Compound  Symmetry  Theory  Slope of ln(magnetic moment) vs. ln(volume)  Bulk modulus of elasticity [GPa]  lab value
C6H10EuN3O11P2  C2/c, #15  r2SCAN+rVV10  0.05  30.4  -
Co5O8  C2, #5  r2SCAN+U  1.00  167  -
FeNi4Pt3  Immm  r²SCAN  0.48  227  -
Tl-2212 (Tl-2212)  -  r²SCAN  1.97  91.4  bulk modulus 120 GPa (adiabatic)
MgTi2CoIr2Ga2  P-4m2  r²SCAN  1.01  177  -
FeRh4Si2  R-3m  r²SCAN  0.51  227  -
Zr7Co2Se2  Imm2  r²SCAN  25.5  116  -
Sc6Mg5Sb  Cmmm, #65  r²SCAN  2.38  54.9  -
CaCu3Ru4O12  Im-3  r²SCAN  0.85  237  -
Li4CoH6  P4/mnc, #128  r²SCAN  -0.01  31.0  -
ZrNiGe2  P4/nmm  r²SCAN  1.61  131  -
CaIr2Si  I41/amd, #141  r²SCAN  1.81  158  -
Sc3Mg4Ag  P4/mmm  r²SCAN  0.89  53.8  -
InCrO2  R-3m, #166  r2SCAN+U  0.22  154  -
MnCo2As  Fm-3m, #225  r²SCAN  0.17  196  -
CaNi2(PO4)2  C2/c, #15  r2SCAN+U  0.02  77.2  -